DFT results

gas-phase dissociative ionization e⁻ + Al(iPr)Cl2 → Al(iPr)Cl⁺ + Cl + 2 e⁻ | r2SCAN-D4//ωB97X-D3(BJ) (remark: not checked against measurements) | thermodynamic threshold (T = 0 K) 11.86 eV